First-principles data

* AuCuSi in F-43m, #216, (1 1 0) face, 10.1 Å film: HSE06 (remark: doubtful) vacuum work function 4.65 eV
* Cd2Zn5Te7 in P1, #1, Cu_Zn (site 2 of 5), 1 in 10: LDA calculated largest spacing between adjacent energy levels near the Fermi level 0.825 eV, calculated energy separation between the highest filled and lowest empty states 0.000 eV